Calculations on a Cr_{Nb}^{0} center in Nb2Cr3Si (space group P6_3/mmc) (supercell of 36 atoms) with vdW-DF-C09 yield a mean density of states in a window of roughly ±0.4 eV centred on EF of 0.663 states/eV per atom.